Simulation summary

At the DFT (r2SCAN) level, a neutral Ga-site vacancy (5-fold site) in Sr2Pt4Ga3As (C222, #21) (30-atom cell, chemical potentials of the pure elements) shows a defect formation energy of 1.99 eV.